NiAs-type CuSn (P6$_{3}$/mmc, hexagonal), Pd incorporated on the Sn sublattice (Pd$_{\mathrm{Sn}}$), dopant: Pd, 6.25% / HSE06 hybrid DFT / average DOS within approximately ±0.4 eV of the Fermi level 0.299 states/eV per atom
Co2FeAl (Fm-3m), W substituting for Al, 1 in 8 / DFT-LDA / average DOS within approximately ±0.4 eV of the Fermi level 0.815 states/eV per atom / spin polarization around the Fermi energy -43.60 % / net spin magnetisation per cell 39.04 μB / largest atomic spin magnetic moment 2.677 μB
hafnium titanium nitride (Hf$_{2}$TiN$_{3}$) (P2$_{1}$/m, monoclinic), Zr incorporated on the Hf sublattice (Zr$_{\mathrm{Hf}}$) (site 1 of 2), dopant: Zr, 25% / optB88-vdW / average DOS within approximately ±0.4 eV of the Fermi level 0.364 states/eV per atom
intermetallic Ta$_{6}$CoSn$_{2}$ (P31m, trigonal) / DFT (PBEsol) / average DOS within approximately ±0.4 eV of the Fermi level 0.661 states/eV per atom